Simulation summary

- SrCaAu2Ga2 (space group #164): r2SCAN ΔH_f -0.74 eV/atom
- Mg2Pb4S3Se3 (space group Cm): MACE-MPA-0 (machine-learned potential) lowest zone-centre optic mode frequency (negative when imaginary) 32.06 cm-1